ordered Cs1.5K0.5AuBi in Pm / AM05 / E_f -0.38 eV/atom
MgBe2ZnSe4 in P-42m / mBEEF / E_f -0.93 eV/atom
LuAlBr6 in C2 / r2SCAN+D3(BJ)-ATM+SOC / E_f -1.85 eV/atom
CaCrBr5Cl in P1 / rVV10 / E_f -1.44 eV/atom
CaZnAuAl in Cmc2_1 / rev-vdW-DF2 (remark: doubtful: it includes the strain energy of another functional's geometry) / E_f -0.54 eV/atom
Zn4TeSeCl4 in C2/m / rVV10 / E_f -0.81 eV/atom
ordered Cs0.2K0.4Rb0.4F in C2/m / r2SCAN+D3(BJ) (remark: doubtful: it includes the strain energy of another functional's geometry) / E_f -2.93 eV/atom
Cs2LiAlF6 in P-3m1 / PET-MAD-S 1.6 (machine-learned potential) / E_f -3.48 eV/atom